GGA-PBEsol gives Li3NiNCl (space group Imm2, orthorhombic) a net spin moment of 0.00 μB per atom.

r²SCAN predicts that the potassium silver yttrium sulfide KAgY2S4 (space group R-3m, rhombohedral) has a net spin moment of 0.00 μB per atom.

r²SCAN predicts that A15 Zr3Sn has a net spin moment of 0.25 μB per atom.

r²SCAN gives TmCuNiMnO6 (space group R3, rhombohedral) (remark: 4f moments left out) a net spin moment of 0.30 μB per atom.

r²SCAN predicts that the cobalt nickel silicide CoNiSi4 (space group P4/mmm, tetragonal) has a net spin moment of 0.00 μB per atom.

DFT-LDA gives the copper aluminum silicide CuAlSi (space group F-43m, cubic) a net spin moment of 0.00 μB per atom.

r²SCAN gives the cesium bismuth rhenium oxide Cs2BiReO6 (space group C2/c, monoclinic) a net spin moment of 0.00 μB per atom.

r2SCAN+rVV10 predicts that KNaSO4 (space group P3m1, trigonal) has a net spin moment of 0.00 μB per atom.

r²SCAN predicts that K2Hg3Sn2F12 (space group C2/m) has a net spin moment of 0.00 μB per atom.

r2SCAN+rVV10 predicts that the rhodium vanadium oxide RhVO4 (space group I41md, tetragonal) has a net spin moment of 0.00 μB per atom.

r2SCANh gives In4As2Se3 (space group Imm2, orthorhombic) a net spin moment of 0.00 μB per atom.

r2SCAN+rVV10 predicts that Sc5Ru3 intermetallic (space group P63/mcm, hexagonal) has a net spin moment of 0.00 μB per atom.

GGA-PBEsol gives La2YGa2 intermetallic (space group P4/mbm, tetragonal) a net spin moment of 0.00 μB per atom.

HSE06+D3 gives Ca2MgAsI3 (space group P3m1, trigonal) a net spin moment of 0.00 μB per atom.

r²SCAN predicts that FeZrS (space group F-43m) has a net spin moment of 0.00 μB per atom.

r²SCAN predicts that Li3O(NO2) (space group Amm2, orthorhombic) has a net spin moment of 0.00 μB per atom.

r2SCAN+rVV10 gives Ruddlesden-Popper Sr2ZrO4 a net spin moment of 0.00 μB per atom.

r²SCAN gives the yttrium copper selenide YCuSe2 (space group P3m1, trigonal) a net spin moment of 0.00 μB per atom.

r2SCAN+rVV10 gives the bismuth rhenium oxide Bi4Re2O13 (space group P1, triclinic) a net spin moment of 0.00 μB per atom.

r2SCAN+rVV10 gives ordered LiHg0.5Zn0.5 (space group Fm-3m, cubic) a net spin moment of 0.00 μB per atom.

r2SCAN+rVV10 gives As2S3 (space group Pna21, orthorhombic) a net spin moment of 0.00 μB per atom.

GGA-PBEsol gives the cadmium tin phosphide CdSn5P4 (space group I4/m, tetragonal) a net spin moment of 0.00 μB per atom.

GGA-PBEsol gives Th4Si3Te2 (space group P-3m1, trigonal) a net spin moment of 0.00 μB per atom.

r²SCAN predicts that the lithium vanadium sulfide Li3VS4 (space group Pmn21, orthorhombic) has a net spin moment of 0.00 μB per atom.

r²SCAN predicts that the rubidium cadmium fluoride RbCdF3 (space group Cmmm, orthorhombic) has a net spin moment of 0.00 μB per atom.

r²SCAN predicts that Sc3PdC4 (space group Immm) has a net spin moment of 0.00 μB per atom.

r2SCAN+rVV10 predicts that the yttrium copper arsenide YCuAs2 (space group P4/nmm, tetragonal) has a net spin moment of 0.00 μB per atom.

r²SCAN gives the sodium technetium oxide NaTcO4 (space group I-42m, tetragonal) a net spin moment of 0.00 μB per atom.

r²SCAN gives the copper mercury oxide Cu2HgO4 (space group I41/a, tetragonal) a net spin moment of 0.00 μB per atom.

r²SCAN predicts that the scandium iron germanide ScFeGe (space group P-62m, hexagonal) has a net spin moment of 0.00 μB per atom.

r²SCAN gives Hg2GeS4 (space group P-42m, tetragonal) a net spin moment of 0.00 μB per atom.

r²SCAN predicts that the barium indium antimonide BaIn6Sb2 (space group P4/mmm, tetragonal) has a net spin moment of 0.00 μB per atom.